orthorhombic antipolar ZrO2 (space group No. 61, Pbca) containing lanthanum on 6.25% and tantalum on 6.25% of its cation sites, ε_xx = ε_yy = 0% referred to the polar phase's (001) plane, this phase's own lowest-energy orientation, one SQS realization, Zr28La2Ta2O64 | LDA (remark: not checked against measurements) | total energy relative to the ferroelectric orthorhombic (Pca2_1) film -12.9 meV per formula unit
antipolar orthorhombic (Pbca) HfO2 with La on 12.5% of the cation sites and compensating vacancies on 3.12% of the O sites, clamped to the polar phase's (001) plane at 0% biaxial strain, in its own lowest orientation, one quasi-random Hf28La4O62 cell | HSE06 on r2SCAN+rVV10 geometries (remark: not checked against measurements) | total energy relative to the ferroelectric orthorhombic (Pca2_1) film 2.7 meV per formula unit
non-polar orthorhombic (Pbcn) HfO2 with Ti on 12.5% of the cation sites, clamped to the polar phase's (111) plane at +2% biaxial strain, in its own lowest orientation, one quasi-random Hf28Ti4O64 cell | HSE06 on r2SCAN+rVV10 geometries (remark: not checked against measurements) | total energy relative to the ferroelectric orthorhombic (Pca2_1) film -22.4 meV per formula unit
ZrO2 with the antipolar Pbca structure, pinned to the (101) surface mesh of the polar phase at +2% biaxial strain, own lowest-energy film orientation | LDA (remark: not checked against measurements) | total energy relative to the ferroelectric orthorhombic (Pca2_1) film -5.2 meV per formula unit
antipolar orthorhombic (Pbca) HfO2 with In on 6.25% of the cation sites and compensating vacancies on 1.56% of the O sites, clamped to the polar phase's (111) plane at 0% biaxial strain, in its own lowest orientation, one quasi-random Hf30In2O63 cell | LDA (remark: not checked against measurements) | total energy relative to the ferroelectric orthorhombic (Pca2_1) film -12.9 meV per formula unit
Hf0.5Zr0.5O2 + 6.25 at.% Lu (cation basis), orthorhombic Pbca, antipolar, with 1.56% of O sites empty to balance the dopant charge, ε_xx = ε_yy = 0% referred to the polar phase's (001) plane, this phase's own lowest-energy orientation, one SQS realization, Hf15Zr15Lu2O63 | HSE06 on r2SCAN+rVV10 geometries (remark: not checked against measurements) | total energy relative to the ferroelectric orthorhombic (Pca2_1) film -6.6 meV per formula unit
monoclinic Hf0.5Zr0.5O2 (P21/c) with uncompensated O vacancies on 3.12% of O sites, ε_xx = ε_yy = -2% referred to the polar phase's (001) plane, this phase's own lowest-energy orientation, one SQS realization, Hf16Zr16O62 | HSE06 on r2SCAN+rVV10 geometries (remark: not checked against measurements) | total energy relative to the ferroelectric orthorhombic (Pca2_1) film -43.2 meV per formula unit
tetragonal (P42/nmc) phase of Hf0.5Zr0.5O2 doped with Sc on 12.5% of cation sites, with 3.12% of the O sites vacant for charge compensation, ε_xx = ε_yy = 0% referred to the polar phase's (111) plane, this phase's own lowest-energy orientation, one SQS realization, Hf14Zr14Sc4O62 | HSE06 on r2SCAN+rVV10 geometries (remark: the same calculation in r2SCAN+rVV10 missed its lab check) | total energy relative to the ferroelectric orthorhombic (Pca2_1) film 10.0 meV per formula unit